DFT results

| compound | space group | case | functional | net spin on all the O atoms [electrons] | net spin on all the Sn atoms [electrons] | net spin on all the Ta atoms [electrons] |
|---|---|---|---|---|---|---|
| rutile SnO2 | P42/mnm | Ta on Sn's site next to a vacancy of Sn, charge -2, spin 1/2, about C1 symmetry | HSE06 | 1.01 | -0.01 | 0.00 |